Simulation summary

| Crystal | Space group | Case | Theory | Remark | Result | experimental value |
|---|---|---|---|---|---|---|
| kyanite (Al2SiO5) | - | -0.8% uniaxial deformation along [100] | r2SCAN | - | calculated smallest direct gap 6.804 eV | unstrained Al2SiO5 (kyanite, P-1): band gap = 9.4 eV (300 K, normal-incidence specular reflectance) |
| C14H8S2 | P2_1/c | - | SCC-DFTB+LJ (tight binding) | doubtful | electron effective mass 5.44 m_e | - |
| CuGa2Te4 | Aem2 | - | LDA | - | calculated band gap 0.0 eV | - |
| ilmenite-type ZnGeO3 | - | - | r2SCAN | - | formation energy -1.8 eV/atom | - |
| NbW | Cmmm | - | PET-OMAD-S (machine-learned potential) | - | energy relative to the Fd-3m order 19.48 meV/atom | - |
| Ba2SiO4 | P21/m | -1.2% biaxial strain in the (100) plane | PBEsol+D3(BJ) | - | electron effective mass 0.44 m_e | - |
| Ir4Bi4TeS3 | R3 | - | LAK | - | volume 22 Å³/atom | - |
| LiSc2OsO6 | P2_1/c | under biaxial strain of +0.5% in the (001) plane | PBEsol | - | magnetic moment 0.3 μB/atom | - |
| TlInBiH | P3m1 | - | LDA | - | bulk modulus 35 GPa | - |
| MgSc2Rh | P4/mmm | - | SCAN | - | calculated band gap 0.0 eV | - |
| Na3TaS4 | I-42m | - | r2SCAN | - | electron effective mass 1.13 m_e | - |
| Y2AuMg | Fm-3m | under biaxial strain of +2% in the (111) plane | PBEsol | - | calculated band gap 0.0 eV | - |
| NdSF | P4/nmm | - | r2SCAN | - | largest spin moment on one atom 2.711 μB | - |
| Sc2TiAs3 | I4/mmm | - | LDA | doubtful: it includes the strain energy of another functional's geometry | formation energy -1.2 eV/atom | - |
| Hf2VMoN2 | Amm2 | - | PET-OMat-S (machine-learned potential) | without LO-TO splitting | highest zone-center phonon 594 cm-1 | - |
| InGa4Al2Sb7 | R3m | under biaxial strain of -3% in the (0001) plane | PET-OMAD-S (machine-learned potential) | - | volume 28 Å³/atom | - |